Na2PbI4 (space group Imma), Imma order with 62% unlike pairs / B1WC (remark: doubtful: it includes the strain energy of another functional's geometry) / energy relative to the Cmmm ordering: 57.27 meV/atom